orthorhombic ZrTi2Nb6 (No. 69); PET-OMat-S (machine-learned potential); compression modulus: 125 GPa
double perovskite MgLa2GeO6, at a pressure of 10 GPa; PBEsol; calculated minimum direct band gap: 4.484 eV